DFT (r2SCAN) gives boron diffusing interstitially in titanium aluminum nitride TiAlN2 (I4_1/amd) (B replacing N by kick-out, maximum-energy transition state for long-range migration in all three dimensions, coordination of B: 2 N + 1 Al) a d_min(B-N) of 1.47 Å, a d_min(B-Al) of 1.85 Å, a d(B–nearest ideal N site) of 1.19 Å and a jump length λ of the boron atom of 1.10 Å.
DFT (r2SCAN) gives B migration by the interstitial mechanism in Ti2AlN (P63/mmc) (at the highest saddle for diffusion in three dimensions, B next to 2 N) a d_min(B-N) of 1.46 Å, a d(B–nearest ideal Ti site) of 1.45 Å and a jump length λ of the boron atom of 1.40 Å.